With r2SCAN+rVV10 with HSE06 band edges, we obtain for rhombohedral BiFeO₃(112̄0) with a fluorite CaF₂(110) overlayer a valence offset (film less substrate) of -3.11 eV and a conduction offset (film less substrate) of 3.00 eV.
With r2SCAN+rVV10 with HSE06 band edges, we obtain for Fm-3m KBr(100) on R-3 Y6WO12(01-12), fit 2 a valence offset (film less substrate) of -0.287 eV and a conduction offset (film less substrate) of 0.812 eV.
Calculations on a monoclinic TaAs₂(201̄)/tetragonal LiOH(001) junction with r2SCAN+rVV10 yield a shortest distance across of 2.24 Å and an interface dipole of 2.37 eV.
With DFT (r2SCAN), we obtain for cubic K₃W₄O₁₂ (Im3̄m) a net magnetic moment of 0.00 μB/atom.
With r2SCAN+rVV10, we obtain for a cubic TiN(100)/hexagonal Co(0001) junction a work of separation of 2.43 J/m², a shortest distance across of 2.04 Å and a contact potential of -2.23 eV.
With r2SCAN+rVV10, we obtain for an orthorhombic RuB₂(110)/cubic ZnS(100) junction a shortest distance across of 1.78 Å and an interface dipole of -0.977 eV.
Calculations on In0.5625Al0.0625Ga0.375As/In0.25Al0.75As on InP(001) with HSE06 + spin-orbit coupling yield an electron barrier from the first layer into the second of 0.774 eV, a hole barrier from the first layer into the second of 0.288 eV, a calculated first layer's gap of 0.691 eV and a calculated second layer's gap of 1.75 eV.
Calculations on ZrSi₂/Si(110), with interfacial Te with r2SCAN with HSE06 band edges (remark: this method failed a lab check: a barrier's change on adding atoms) yield an electron barrier of 0.388 eV and a hole barrier of 0.731 eV.